DFT results

Au substituting for Se in free-standing monolayer 2H-WSe2
functional: HSE
preferred charge state when the Fermi level lies at the middle of the band gap: 0.00 e
most positive stable charge state: 1 e
lowest accessible stable charge state q: -1 e

clean Cu(111) surface, 1-hexene adsorbed, A = 0.88 nm² per cell
functional: transition-state theory on r2SCAN+rVV10
Arrhenius activation energy of molecular desorption at 250 °C: 0.89 eV
log10 A (s⁻¹), molecular desorption, 250 °C: 17.5
log10 of the molecular desorption rate constant in s⁻¹ at 150 °C: 6.8
log10 of the molecular desorption rate constant in s⁻¹ at 250 °C: 8.9
log10 of the molecular desorption rate constant in s⁻¹ at 350 °C: 10.2
log10 of the molecular desorption rate constant in s⁻¹ at 450 °C: 11.2

H-covered Ge(110) with one adatom bound to each topmost Ge, etch step (*Ge)(*GeH)GeF2 + HF(g) → (*Ge)GeF3 + *GeH2 (HF breaking the Ge-Ge chain bond; once the site has reacted with 1 HF), simulation cell of 1.36 nm²
functional: RPBE//r2SCAN+rVV10
remark: r2SCAN+rVV10 missed its lab check on barriers
activation energy from the adsorbed state: 1.69 eV
transition-state energy minus the sum of the isolated reactant energies: 1.53 eV
reverse activation barrier: 0.92 eV

wurtzite GaN, Cu_Ga center, M_tot = 1 μ_B at q = -1, M_tot = 0 μ_B at q = -2
functional: HISS
remark: this method missed its lab check
charge-state transition level (2-/-) referenced to the VBM: 3.26 eV
charge-state transition level (2-/-) under the CBM: 0.80 eV

clean amorphous InGaZnO4 surface, C atom (in C6H15InN; bonded to 2 H and 2 C) of reacted (3-dimethylaminopropyl)dimethylindium (split into C6H15InN (on O) and CH3 (on In)), surface coverage 0.86 nm⁻²
functional: PBEsol ΔSCF on r2SCAN+rVV10 geometries
remark: not checked against measurements; one small patch, and a learned potential made the glass; other products may be lower
core-level C 1s binding-energy shift (relative to C bonded to 2 H and 2 C in gaseous InMe2(dmp)): 0.37 eV

ZrO2:Sc,F (antipolar Pbca, Sc = 3.12% of cations, F = 1.56% of anions), 0 GPa, Zr31ScO63F quasirandom supercell, single configuration
functional: r2SCAN+rVV10
ECN(F): 2.9
average bond length of F: 2.221 angstrom

amorphous oxide with a metal composition of In:Ga:Zn = 10:1:1, In atom (neighbours O at 2.14, 2.19, 2.19, 2.21 and 2.28 Å; H at 1.82 Å; nearest metal Ga at 3.12 Å; 1.82 Å from the defect) at interstitial H (charge -1; as H on metal; nearest metals In at 1.8 Å, In at 2.1 Å, In at 2.9 Å, In at 2.9 Å and In at 3.2 Å)
functional: r²SCAN
remark: such values missed their lab check, which had only other elements; a learned potential made the glass; usually not the lowest form at this charge
¹¹⁵In NMR quadrupolar coupling parameter C_Q: -243 MHz
asymmetry parameter η of the electric field gradient tensor: 0.45

Cl-covered Si(001)-2×1, strained by +3.0% in its plane, reaction GeH4(g) + Cl* → H* + GeH3Cl(g) (exchange with a surface group; the two bonds swap partners) at a surface Si atom, 2.51 nm² cell
functional: HSE06-D3(BJ)//r2SCAN+rVV10
remark: not checked against measurements
activation energy from the adsorbed state: 1.46 eV
ΔE‡ measured from the infinitely separated reactants: 1.29 eV
reverse activation barrier measured from the adsorbed final state: 1.27 eV
overall energy barrier including desorption (largest rise from any state to a later one): 1.46 eV

CaF2 (space group Fm-3m), Al_Ca center
functional: DD-RSH-CAM
shortest Al–F separation, defect charge +1: 1.71 angstrom
aluminum displacement from the lattice site in the +1 charge state: 0.07 angstrom
shortest Al–F separation, defect charge -1: 2.38 angstrom
aluminum displacement from the lattice site in the -1 charge state: 0.10 angstrom

amorphous HfO2 surface bearing 6.7 OH groups per nm², (dimethylamino)trimethylsilane adsorbed, A = 1.19 nm² per cell
functional: r2SCAN+rVV10
remark: one patch of a glass that a learned potential made
Δμ per cell on adsorption (positive for positive end outward): 0.22 e Å
zero-point correction to the adsorption energy, ΔE_ZPE: 0.09 eV
harmonic-limit adsorption entropy at 250 °C, 1 bar: -215 J/(mol K)

8-layer MoSe2 slab with the stacking sequence AbA BcB CaC AbA BcB CaC AbA BcB, stacking listed bottom to top, anions in uppercase
functional: DFT-LDA
remark: not checked against measurements; the LDA lacks long-range dispersion
interlayer binding energy per van der Waals gap: 12.81 meV Å⁻²

amorphous oxide with a metal composition of In:Ga:Zn = 2:1:1, O atom (bonded to 3 In; 3.68 Å from the defect) at interstitial H (charge +1; as a hydroxyl; nearest metals Ga at 2.5 Å, In at 2.6 Å, In at 2.6 Å, Zn at 2.8 Å and In at 2.9 Å)
functional: HSE06 on r2SCAN geometries
remark: such values missed their lab check; a learned potential made the glass; the sign means little, as η is near 1
¹⁷O NMR quadrupolar coupling parameter C_Q: -2.01 MHz